DFT results

According to r²SCAN with semicore states, a Zn atom (bonded to 4 O at 1.93 to 2.02 Å) (the lower in coupling of 2 such) in InGaZnO4 in a low-density amorphous state at 5.24 g/cm³ (defect-free, quenched sample 8) (remark: such values missed their lab check; a learned potential made the glass) has a ⁶⁷Zn quadrupolar coupling constant C_Q of -23.6 MHz.
According to LAK on r²SCAN geometries, a Zn atom (with a share of the trapped electrons; neighbours O at 1.97, 1.97 and 2.07 Å; nearest metal Zn at 2.52 Å; 2.16 Å from the defect) at interstitial H (charge -1; as a hydroxyl; nearest metals Zn at 2.2 Å, Zn at 2.4 Å, Zn at 2.4 Å, Zn at 2.4 Å and Zn at 2.4 Å) in amorphous In-Zn-O with In:Zn = 1:3 (remark: such values missed their lab check; a learned potential made the glass; it may ionize in a larger cell; metals trap two of the electrons, and in HSE06 such forms are almost never as stable as charge +1) has a ⁶⁷Zn quadrupolar coupling constant C_Q of 28.0 MHz and an EFG tensor asymmetry of 0.16.
According to r²SCAN, a Zn atom (bonded to 4 O; 3.66 Å from the defect) at interstitial H (charge +1; as a hydroxyl; nearest metals Zn at 2.3 Å, In at 2.5 Å, Zn at 2.6 Å, In at 2.7 Å and Zn at 3.2 Å) in a-InGaZnO (In:Ga:Zn = 1:1:2) (remark: such values missed their lab check; a learned potential made the glass) has a ⁶⁷Zn quadrupolar coupling constant C_Q of 31.2 MHz and an EFG tensor asymmetry of 0.75.
At the r²SCAN level, a Zn atom (bonded to 5 O; to 4 O without the defect; 3.58 Å from the defect) at an O vacancy holding two H (charge +2; as one H on metal and a hydroxyl; the missing O was bonded to 1 Ga and 3 Zn; nearest metals Ga at 1.7 Å, Zn at 2.1 Å, Zn at 2.2 Å, Zn at 2.7 Å and Ga at 3.0 Å) in a-InGaZnO (In:Ga:Zn = 1:3:2) (remark: such values missed their lab check; a learned potential made the glass; includes a lasting rearrangement of the glass) shows a ⁶⁷Zn quadrupolar coupling constant C_Q of 23.5 MHz and an EFG tensor asymmetry of 0.78.
At the r²SCAN level, a Zn atom (neighbours O at 1.87, 1.91, 1.99 and 2.15 Å; nearest metal Ga at 3.10 Å; 1.85 Å from the defect) at an O vacancy (charge +2; the missing O was bonded to 1 In, 1 Ga and 2 Zn; nearest metals Zn at 1.9 Å, Ga at 2.0 Å, In at 2.0 Å, Zn at 2.7 Å and Zn at 3.7 Å) in a-InGaZnO (In:Ga:Zn = 2:1:1) (remark: such values missed their lab check; a learned potential made the glass; includes a lasting rearrangement of the glass; the sign means little, as η is near 1) shows a ⁶⁷Zn quadrupolar coupling constant C_Q of -23.9 MHz and an EFG tensor asymmetry of 0.89.
According to r²SCAN, a Zn atom (bonded to 4 O at 1.89 to 2.42 Å) in a-InGaZnO (In:Ga:Zn = 1:1:4) (defect-free, quenched sample 4) (remark: such values missed their lab check; a learned potential made the glass) has a ⁶⁷Zn quadrupolar coupling constant C_Q of 41.7 MHz and an EFG tensor asymmetry of 0.34.
According to r²SCAN, a Zn atom (bonded to 3 O; to 4 O without the defect; 1.81 Å from the defect) at an O vacancy (charge 0; the missing O was bonded to 1 Ga and 2 Zn; nearest metals Ga at 1.6 Å, Zn at 1.7 Å, Zn at 1.8 Å, In at 3.0 Å and Ga at 3.4 Å) in a-InGaZnO (In:Ga:Zn = 5:1:3) (remark: such values missed their lab check; a learned potential made the glass) has a ⁶⁷Zn quadrupolar coupling constant C_Q of -24.2 MHz and an EFG tensor asymmetry of 0.56.
At the HSE06 on r²SCAN geometries level, a Zn atom (bonded to 4 O; 3.45 Å from the defect) at interstitial H (charge -1; as H on metal; nearest metals Zn at 1.6 Å, Zn at 1.9 Å, Zn at 2.4 Å, Zn at 2.4 Å and Zn at 2.9 Å) in amorphous In-Zn-O with In:Zn = 1:5 (remark: such values missed their lab check; a learned potential made the glass; usually not the lowest form at this charge; the sign means little, as η is near 1) shows a ⁶⁷Zn quadrupolar coupling constant C_Q of 9.9 MHz.